Compound  Symmetry  Functional  Magnetic moment per atom [μB per atom]
monoclinic TcO(SO4)  C2/c  DFT-HSE06  0.00
Bi2MnFeO6  Pc  r2SCAN+U  0.00
Ti2FeCo2Sb2  P-4m2  DFT-r2SCAN  0.32
monoclinic TlV2F6  C2/m  r2SCAN+U  0.56
orthorhombic Li2CrO3  Immm  DFT-HSE06  0.33
Li2PdO2  I4/mmm  DFT-r2SCAN  0.19
tetragonal CaSc2ON2  I4/mmm  DFT-r2SCAN  0.00
hexagonal SrPd5  P6/mmm  DFT-r2SCAN  0.00
orthorhombic Cs3SrInPb3  Cmc21  DFT-r2SCAN  0.00
tetragonal BeSO4·4H2O  P-4m2  r2SCAN+rVV10  0.00
orthorhombic ZrIrB  Pnma  DFT-r2SCAN  0.00
rhombohedral ZnMn4O5  R3m  r2SCAN+U  0.00